Computed values

| formula | space group | method | electron band mass [m0] |
|---|---|---|---|
| Ca3GeSe4 | P4/mmm | TASK | 0.18 |